First-principles data

r2SCAN+rVV10 predicts that SrPb$_{2}$O$_{2}$F$_{2}$ [C2/m] has a calculated lowest direct band-gap energy E$_{dir}$ of 2.750 eV.

MS0 predicts that TaPt$_{4}$ [I4/m] has a V/N of 15.1 Å3/atom.

PBEsol predicts that Zr$_{2}$TiAu [P4/mmm] has a resistivity ρ at 300 K of 60.1 μΩ-cm.

HSE06 gives GaAl$_{3}$As$_{3}$Sb [Cm] a distance from aluminum to the closest atom in its first coordination shell of 2.460 Å and a maximum distance from Al to its first-shell neighbors of 2.644 Å.